DFT results

amorphous Si$_{3}$N$_{4}$ with 4.3×10¹⁴ cm⁻² NH$_{2}$ and 4.3×10¹⁴ cm⁻² NH, reaction [C4H11O3Si]* + Mo(CO)6 → [C4H11O3Si]Mo(CO)5* + CO at a full inhibitor layer of butyltrihydroxysilane (bound by Si(nBu)(OH)3 + NH2* → SiC4H11O3* + NH3; 3.4 per nm²), in-plane cell area 1.16 nm², pressure of the gas 10 Pa by transition-state theory on optB88-vdW//r²SCAN+rVV10 (remark: not checked against measurements; from a constrained structure, not a true saddle; its edge-sharing tetrahedra may be unusually reactive; one patch of a glass that a learned potential made; the slab has a lower form; with estimated vibrations) => Arrhenius activation energy E$_{a}$ with the adsorbed state as initial state, T = 250 °C 1.71 eV, base-10 logarithm of the unimolecular rate constant from the adsorbed state in s⁻¹ at 250 °C -4.3, log10 of the reactive sticking probability at 250 °C -15.1
bare Ru(0001), reaction C2H5O* + H2O → EtOH + OH* at a full inhibitor layer of ethanol (bound by EtOH → C2H5O* + ½ H2; 5.7 per nm²), 1.57 nm² cell, gas at 10 Pa by transition-state theory on rev-vdW-DF2//r²SCAN+rVV10 (remark: r2SCAN+rVV10 missed its lab check on layers' densities and losses; a barrierless path may exist; includes a rearrangement of the surface) => Arrhenius activation energy E$_{a}$ with the adsorbed state as initial state, T = 250 °C 0.15 eV, base-10 logarithm of the unimolecular rate constant from the adsorbed state in s⁻¹ at 250 °C 11.2
bare W(110), reaction Hf(NMe2)4 → C8H23HfN4* + H* (by C-H scission; Hf(NMe2)4 = tetrakis(dimethylamido)hafnium) at a full inhibitor layer of ethanethiol (bound by EtSH → C2H5S* + ½ H2; 6.1 per nm²), 1.48 nm² cell, gas at 10 Pa by transition-state theory on r²SCAN+rVV10 (remark: not checked against measurements; the inhibitors move aside, over an unknown barrier; with estimated vibrations) => Arrhenius activation energy E$_{a}$ with the adsorbed state as initial state, T = 250 °C 2.10 eV, log10 of the forward prefactor in s⁻¹ at 250 °C, with the adsorbed state as the initial state 8.5, base-10 logarithm of the unimolecular rate constant from the adsorbed state in s⁻¹ at 250 °C -11.7, log10 of the reactive sticking probability at 250 °C -26.6
non-crystalline SiO$_{2}$ with 4.1 surface OH groups per square nanometer, reaction O-H* + HfCl4 → O-HfCl3* + HCl at a full inhibitor layer of (3-aminopropyl)triethoxysilane (bound by APTES + H* → SiC7H18NO2* + C2H6O; 1.4 per nm²), in-plane cell area 1.45 nm², pressure of the gas 10 Pa by transition-state theory on optB88-vdW//r²SCAN+rVV10 (remark: not checked against measurements; from a constrained structure, not a true saddle; one patch of a glass that a learned potential made; the products lie above the transition state; the slab has a lower form; with estimated vibrations) => Arrhenius activation energy E$_{a}$ with the adsorbed state as initial state, T = 250 °C 0.12 eV, base-10 logarithm of the unimolecular rate constant from the adsorbed state in s⁻¹ at 250 °C 11.9, log10 of the reactive sticking probability at 250 °C 0.0
non-crystalline HfO$_{2}$ with 6.7 surface OH groups per square nanometer, reaction HfCl4 → HfCl3* + Cl* at a full inhibitor layer of acetic acid (bound by AcOH + OH* → C2H3O2* + H2O; 6.7 per nm²), in-plane cell area 1.19 nm², pressure of the gas 10 Pa by transition-state theory on HSE06-D3(BJ)//r²SCAN+rVV10 (remark: not checked against measurements; from a constrained structure, not a true saddle; one patch of a glass that a learned potential made; other bonds change too; with estimated vibrations) => Arrhenius activation energy E$_{a}$ with the adsorbed state as initial state, T = 250 °C 4.31 eV, base-10 logarithm of the unimolecular rate constant from the adsorbed state in s⁻¹ at 250 °C -28.5, log10 of the reactive sticking probability at 250 °C -32.0
amorphous Al2O3 with 7.2 OH per nm², reaction [C6H6N]* + Mo(C6H6)2 → [C6H6N]Mo(C6H6)* + C6H6 at a full inhibitor layer of aniline (bound by aniline + OH* → C6H6N* + H2O; 4.5 per nm²), 1.11 nm² cell, gas at 10 Pa by transition-state theory on r²SCAN+rVV10 (remark: not checked against measurements; a higher saddle may lie on the way; from a constrained structure, not a true saddle; one patch of a glass that a learned potential made; the slab has a lower form; with estimated vibrations) => Arrhenius activation energy E$_{a}$ with the adsorbed state as initial state, T = 250 °C 5.39 eV, log10 of the forward prefactor in s⁻¹ at 250 °C, with the adsorbed state as the initial state 13.5, base-10 logarithm of the unimolecular rate constant from the adsorbed state in s⁻¹ at 250 °C -38.5, log10 of the backward rate constant (s⁻¹) at 250 °C -15.3
bare Cu(111), reaction CoCp2 → Co(C5H5)* + C5H5* (CoCp2 = bis(cyclopentadienyl)cobalt) at a full inhibitor layer of acetylacetone (enol) (bound by Hacac → C5H7O2* + ½ H2; 2.7 per nm²), 1.48 nm² cell, gas at 10 Pa by transition-state theory on r²SCAN+rVV10 (remark: not checked against measurements; a spectator ligand has slipped on or left its metal; from a constrained structure, not a true saddle; the inhibitors move aside, over an unknown barrier; with estimated vibrations) => Arrhenius activation energy E$_{a}$ with the adsorbed state as initial state, T = 250 °C 1.30 eV, log10 of the forward prefactor in s⁻¹ at 250 °C, with the adsorbed state as the initial state 12.7, base-10 logarithm of the unimolecular rate constant from the adsorbed state in s⁻¹ at 250 °C 0.2, log10 of the backward rate constant (s⁻¹) at 250 °C 2.5, log10 of the site-normalized forward reaction rate in s⁻¹ at 250 °C, treating the reaction as irreversible -6.1
Si(100)-(2×1), with one Cl on each dimer atom, reaction BCl3 → BCl2* + Cl* (opening one of the surface's Si-Si bonds), 1.18 nm² cell, gas at 10 Pa by transition-state theory on rev-vdW-DF2//r²SCAN+rVV10 (remark: this method missed its lab check on sticking probabilities) => Arrhenius activation energy E$_{a}$ with the adsorbed state as initial state, T = 250 °C 2.67 eV, base-10 logarithm of the unimolecular rate constant from the adsorbed state in s⁻¹ at 250 °C -15.0, log10 of the backward rate constant (s⁻¹) at 250 °C 3.7, log10 of the site-normalized forward reaction rate in s⁻¹ at 250 °C, treating the reaction as irreversible -24.9
bare TiN(100), reaction [C5H7O2]* + WCl5 → Cl* + [C5H7O2]WCl4* at a full inhibitor layer of acetylacetone (enol) (bound by Hacac → C5H7O2* + ½ H2; 3.4 per nm²), 1.78 nm² cell, gas at 10 Pa by transition-state theory on optB88-vdW//r²SCAN+rVV10 (remark: not checked against measurements; each molecule is taken to wait as the bound ion; the adsorbed precursor is ionized, so this holds only at about one per cell; with estimated vibrations) => Arrhenius activation energy E$_{a}$ with the adsorbed state as initial state, T = 400 °C 2.24 eV, base-10 logarithm of the unimolecular rate constant from the adsorbed state in s⁻¹ at 400 °C -6.2, log10 of the site-normalized forward reaction rate in s⁻¹ at 400 °C, treating the reaction as irreversible -7.9